Calculated properties

DFT-r2SCAN predicts that Li6Ta7N14 (R-3, #148) has a shear modulus G of 88 GPa and an elastic modulus of 218 GPa. DFT-r2SCAN gives Ti2TaNbC4 (P63mc) a shear modulus G of 193 GPa and an elastic modulus of 473 GPa. DFT-r2SCAN predicts that CaPbW2O8 (I-4, #82) has a shear modulus G of 32 GPa and an elastic modulus of 84 GPa. r²SCAN+rVV10 gives In3N2 (P3m1, #156) a shear modulus G of 29 GPa and an elastic modulus of 78 GPa. DFT-r2SCAN predicts that LaTa4O12 (Im-3m, #229) has a shear modulus G of 117 GPa and an elastic modulus of 297 GPa. DFT-r2SCAN gives NaBaB5O9 (P21/c, #14) a shear modulus G of 25 GPa and an elastic modulus of 60 GPa. r²SCAN+rVV10 gives Cs2Pt2In (Immm, #71) a shear modulus G of 17 GPa and an elastic modulus of 45 GPa. r²SCAN+rVV10 gives Bi2AsS2 (C2/m, #12) a shear modulus G of 23 GPa and an elastic modulus of 57 GPa.